Calculated properties

Compound & Space group & Case & Functional & Remark & Result \\
\hline
Ti4CrAlN2 & No. 187 & neutral Cr-on-Al antisite (Cr_Al), 32-site supercell & HSE06 hybrid DFT & doubtful & net spin moment of the cell 14.09 μB \\
HfSi2 (hafnium disilicide) & No. 15 & Li incorporated on the Si sublattice (Li_Si) (next to 4 Hf and 4 Si), 1/20 substitution & BEEF-vdW & - & density of states within about 0.4 eV of the Fermi level 0.234 states/eV per atom \\
SrCuS2 & Cmcm & - & DFT (PBEsol) & - & density of states within about 0.2 eV of the Fermi level 0.142 states/eV per atom \\
RhNi2Zn3 & No. 123 & Co incorporated on the Ni sublattice (Co_Ni), 1/8 substitution & HSE06 hybrid DFT & - & substitution energy 1.24 eV \\
Ag2CrO2 & No. 164 & - & r²SCAN+rVV10 & - & density of states within about 0.4 eV of the Fermi level 0.352 states/eV per atom; spin polarisation near the Fermi level 84.87 %; largest spin moment on one atom 2.440 μB \\
AgHg2GaSe2S2 & Fmm2 & - & PET-OMat-S (machine-learned potential) & - & bulk modulus 49 GPa \\
YCu2Si2 & - & (100)-oriented film, about 8 Å thick, with silver in place of the outermost copper & r2SCAN meta-GGA & - & density of states within about 0.2 eV of the Fermi level 0.416 states/eV per atom \\
ScGaAl4N6 & No. 156 & neutral vacancy on the Al sublattice (V_Al) (site 3 of 4), 36-site supercell & PBE0 & - & calculated gap between filled and empty levels 1.878 eV; net spin moment of the cell 3 μB; largest spin moment on one atom 0.594 μB \\
Hf2GaC & R-3m & (11-20) surface, 6.5 Å film & HSE06 hybrid DFT & - & calculated band gap 0.00 eV \\
CdSn5TeS5 & No. 8 & - & DFT (PBEsol) & doubtful: the gap is so narrow that the bands may be inverted & hole mass (harmonic mean over directions) 0.180 m_e \\
Pd2Cu2Sn & C2/m & (001) surface, 13.6 Å film & optB88-vdW & - & density of states within about 0.2 eV of the Fermi level 0.406 states/eV per atom \\
indium orthovanadate-I & - & Al incorporated on the In sublattice (Al_In) (site 1 of 2), 1/4 substitution & r2SCAN meta-GGA & - & lattice constant a 10.29 Å; lattice constant b 9.125 Å; lattice constant c 6.949 Å; mean distance from the doped site to its 6 nearest neighbours 1.995 Å; change in volume per atom -5.335 % \\
Sc2Mn2Ga2C & C2/m & (010) surface, 8.2 Å film & HSE06 hybrid DFT & doubtful: it includes the strain energy of another functional's geometry & surface energy 0.14 J/m² \\
TaNb5W2(100) & No. 139 & film thickness 4.6 Å & DFT (PBEsol) & - & surface energy 2.68 J/m² \\
Tl2SeI4 & I4/mmm & neutral O interstitial, 28-atom cell, from the pure elements & r2SCAN meta-GGA & - & formation energy -0.94 eV \\
Ti2Ni9Sb & No. 123 & - & r2SCAN meta-GGA & - & lattice constant a 3.617 Å; lattice constant c 10.81 Å \\
Cd2ZnHg5S2Te6 & No. 8 & - & HSE06 hybrid DFT & - & calculated band gap 0.44 eV \\
Zr2TiMo3N6 & No. 149 & neutral Ti-on-Mo antisite (Ti_Mo) (site 1 of 3), 36-site supercell & r2SCAN meta-GGA & - & mean outward shift of the defect site's first shell of neighbours -0.042 Å; largest shift of a host atom 0.070 Å \\
Ta15Nb & No. 65 & Mo incorporated on the Ta sublattice (Mo_Ta) (site 2 of 7), 1/45 substitution & r²SCAN+SOC & - & substitution energy -0.40 eV \\
HfScGe2Sb2 & No. 74 & - & PET-OMAD-S (machine-learned potential) & - & transverse speed of sound in a polycrystal 2.661 km/s; elastic Debye temperature 321.1 K \\
InAlN2 & Pna21 & (010) surface, 10.0 Å film & HSE12s & doubtful: it includes the strain energy of another functional's geometry & surface energy 1.98 J/m² \\
Ba3Sc2Bi4 & C2/m & - & HSEsol & - & calculated band gap 0.77 eV \\
beta-stannous telluride & - & S incorporated on the Te sublattice (S_Te), 1/16 substitution & DFT (PBEsol) & - & lattice constant a 6.273 Å; mean distance from the doped site to its 6 nearest neighbours 3.027 Å; change in volume per atom -0.917 % \\
Zr2CSi & No. 31 & - & DFT (PBEsol) & - & volume 15.0 Å³ per atom \\